{"formula": "tantalum tin selenide (TaSnSe2)", "sg": "P-6m2", "case": "uniaxial [1-100] strain of -2.25%, laterally clamped", "xc": "rev-vdW-DF2", "remark": "without LO-TO splitting", "highest optical phonon frequency at Γ [cm^-1]": 280}
{"formula": "CdHg3TeSSe2", "sg": "Amm2", "xc": "SevenNet-0 (machine-learned potential)", "remark": "without LO-TO splitting", "highest optical phonon frequency at Γ [cm^-1]": 216}